First-principles data

According to PBEsol, a (11-20) slab of MgPb2S2Se [P-3m1] (film thickness 8.1 Å) has an ionization potential (IP) of 4.92 eV.
At the HSE06 level, a (100) slab of Cu2HgSiS4 [I-42m] (film thickness 5.4 Å) shows an ionization potential (IP) of 6.41 eV.
At the PBEsol level, a (0001) slab of Sr3As2 (strontium arsenide) [P-3m1] (film thickness 6.7 Å) shows an ionization potential (IP) of 3.04 eV.
According to HSE06, a (100) slab of ordered Mg0.5Zn0.5Se [Pmn2_1] (film thickness 10.2 Å) has an ionization potential (IP) of 6.55 eV.